Simulation summary

At the r2SCAN+rVV10 level, the reaction Si-H + NH3 → Si-NH2 + H2 of one molecule with one Si-H bond in SiN:H (Si-rich, amorphous, H content 13 at.%, model Si52N56H16) (at one 1.48 Å bond picked as typical, with the attacked Si bonded to H at 1.48, N at 1.75, N at 1.77 and Si at 2.41 Å, and the leaving H to 1 Si, before the molecule comes) (remark: the glass is a bond-switching model) shows a net atomic charge on the attacked Si (Bader) of 2.14 e and a partial charge (Bader) on the leaving H of -0.65 e. At the LAK ΔSCF on r2SCAN geometries level, a Ga atom (with a share of the trapped electrons; neighbours O at 1.90, 1.90 and 2.05 Å; nearest metal Ga at 2.55 Å; 1.69 Å from the defect) at an O vacancy (charge 0; the missing O was bonded to 3 Ga; nearest metals Ga at 1.5 Å, Ga at 1.7 Å, Ga at 2.9 Å, Ga at 3.0 Å and Zn at 3.5 Å) in amorphous Ga-Zn oxide (Ga:Zn = 5:1) (remark: not checked against measurements; a learned potential made the glass) shows a Ga 2p core-level shift (CLS) from the mean Ga binding energy in the pristine film of -0.52 eV. According to r2SCAN molecular dynamics, the recoil ejection of Cl from the surface of H-terminated Si(110) (one H per surface Si) after addition of 0.8 HCl per nm² (T = 0 K, cell area A = 1.25 nm², outward recoil ⊥ surface, Cl bound to 1 surface Si, height −0.85 Å relative to the topmost atom) (remark: not checked against measurements) has an estimated outward kinetic energy of the ejected Cl atom after a recoil of 5.128 eV of 0.12 eV and an estimated outward kinetic energy of the ejected Cl atom after a recoil of 6.083 eV of 1.33 eV. At the DFT-HSE06 level, a near-interface V_Si at SiO2/relaxed Si0.75Ge0.25(001) (in Si0.75Ge0.25, 3.8 Å off interface 1, site with 1 Ge and 3 Si bonds, E_F − E_VBM(Si0.75Ge0.25) = 0, Si as reservoir) (remark: one site in one model; includes a wider rearrangement of the stack; the defect moves or rebonds away from this site; not converged with the cell's size; not checked against measurements) shows an E_f (q = -1) of 3.35 eV.